With r²SCAN, we obtain for an O atom (bonded to 3 In and 1 Ga; 2.92 Å from the defect) at interstitial H (charge +1; as a hydroxyl; nearest metals In at 2.5 Å, In at 2.7 Å, Ga at 2.7 Å, Ga at 2.9 Å and In at 3.1 Å) in amorphous InGaZnO4 (remark: not checked against measurements; a learned potential made the glass; without the cell's charged background, about 0.2 eV higher per unit of positive charge; with the core hole its sign may differ) an initial-state chemical shift of the O 1s binding energy from its mean in the defect-free film of 0.32 eV and an O 1s binding energy shift in the initial-state approximation, relative to the same atom without the defect of -0.05 eV.